1. Al(N(CH3)2)2I on Al-terminated Al3Ta(110): detailed balance with unit sticking on optB88-vdW//rev-vdW-DF2 (remark: the same calculation in rev-vdW-DF2 missed its lab check on binding energies) log₁₀ of the desorption rate coefficient in s⁻¹ at 200 °C -13.4, log₁₀ of the desorption rate coefficient in s⁻¹ at 300 °C -7.6, log₁₀ of the desorption rate coefficient in s⁻¹ at 400 °C -3.5
2. CFCOH on Ru(0001): detailed balance with unit sticking on rev-vdW-DF2 (remark: this method missed its lab check on binding energies) log₁₀ of the desorption rate coefficient in s⁻¹ at 200 °C -28.3, log₁₀ of the desorption rate coefficient in s⁻¹ at 300 °C -20.2, log₁₀ of the desorption rate coefficient in s⁻¹ at 400 °C -14.6
3. MoO2Br adsorbed on Mo(110): detailed balance with unit sticking on r2SCAN+rVV10//rev-vdW-DF2 (remark: the same calculation in rev-vdW-DF2 missed its lab check on binding energies; some starts fell apart, so it may be short-lived) log₁₀ of the desorption rate coefficient in s⁻¹ at 200 °C -45.1, log₁₀ of the desorption rate coefficient in s⁻¹ at 300 °C -34.0, log₁₀ of the desorption rate coefficient in s⁻¹ at 400 °C -26.2
4. surface-bound Pt(PF3)4 on PtSi (011) in the b < a < c axis setting, Si-terminated: detailed balance with unit sticking on r2SCAN+rVV10//rev-vdW-DF2 (remark: the same calculation in rev-vdW-DF2 missed its lab check on binding energies) log₁₀ of the desorption rate coefficient in s⁻¹ at 200 °C 10.9, log₁₀ of the desorption rate coefficient in s⁻¹ at 300 °C 11.9, log₁₀ of the desorption rate coefficient in s⁻¹ at 400 °C 12.6